## CaO2, (001)-cut slab, t ≈ 14 Å, outermost Ca atoms replaced with Sr
DFT-PBEsol results
electron affinity (EA): 1.18 eV

## WSTe (Imm2), sheet, 1 layer
r2SCAN+D3(BJ) results
electron affinity (EA): 3.76 eV

## FrNa2Bi, (010) film, about 8 Å thick (on the ordered crystal's own axes)
DFT (r2SCAN) results
electron affinity (EA): 2.23 eV

## CsVO3 (Pbcm), (010) surface, 12.1 Å film
DFT (r2SCAN) results
electron affinity (EA): 2.88 eV

## Mo2S2SeTe (C2/m), 2D slab, 2 monolayers
HSE06+D3 results
electron affinity (EA): 4.22 eV

## YBiV2O8 (I-4m2), (100) surface, 7.2-Å-thick slab
HSE12+SOC results
electron affinity (EA): 3.58 eV

## Pb2HgS3 (C2/m), (001) surface, 12.0-Å-thick slab
mTASK results
electron affinity (EA): 2.79 eV

## CdHgS2 (Pmc21), (010) surface, 7.2 Å film
r2SCAN+rVV10 results
electron affinity (EA): 4.72 eV

## CuI, 2D slab
r2SCAN+D3(BJ)-ATM results
electron affinity (EA): 2.30 eV

## RhAsP (P21/c), (100) surface, 10.9-Å-thick slab
SCAN+rVV10 results
electron affinity (EA): 5.20 eV

## KCl2 (C2/m), (010) surface, 8.7 Å film
PBEsol+D3(BJ) results
electron affinity (EA): 3.70 eV

## NaGaSi (P63/mmc), (11-20) surface, 8.2-Å-thick slab
hybrid DFT (HSE06) results
electron affinity (EA): 3.51 eV